Simulation summary

Formula	System	Method	Zn-O Wiberg bond order (bond to the leaving group)	Zn-O Wiberg bond order (forming bond)
the first transition state in the aqueous cleavage of the Zn-O bond of Zn(OH)(H2O)2-OGa(OH)2(H2O) (a cluster model of an oxide of In, Ga, Zn or Sn, such as IGZO or ITO) by H3PO4	3 further explicit waters, etchant at 1 mol/L, a path on which the metal first binds the new group; at this point: Zn-O forms	ωB97M-V/SMD//B3LYP-D4	0.14	0.04